DFT results

r²SCAN+rVV10 run on bare Mo(110) slab, tris(tert-butoxy)(hydroxy)silane adsorbed on a full inhibitor layer of (dimethylamino)trimethylsilane (bound by SiMe3(NMe2) → SiC5H14N* + ½ H2; 2.0 per nm²), 1.54 nm² cell (remark: not checked against measurements) finished: molecular adsorption energy (negative if bound) = -0.75 eV
r²SCAN+rVV10 run on F-terminated TiN(111) (a full F monolayer on the sites of the next N layer), tricarbonyl(2,3-dimethylbutadiene)ruthenium adsorbed, 0.93 nm² cell (remark: not checked against measurements) finished: molecular adsorption energy (negative if bound) = -0.59 eV
r²SCAN+rVV10 run on (110)-oriented W with a (2×1) superstructure of O in threefold hollows (one O per two surface W atoms), bis(ethylcyclopentadienyl)ruthenium adsorbed on a full inhibitor layer of butanethiol (bound by BuSH → C4H9S* + ½ H2; 5.3 per nm²), less one molecule per cell,, 1.70 nm² cell (remark: not checked against measurements; the reference layer relaxed to a lower form) finished: molecular adsorption energy (negative if bound) = -0.78 eV
RPBE//r²SCAN+rVV10 run on Ru(0001) with 1 ML of H in fcc hollow sites, tetrakis(dimethylamido)hafnium adsorbed, 1.01 nm² cell (remark: not checked against measurements) finished: molecular adsorption energy (negative if bound) = 1.31 eV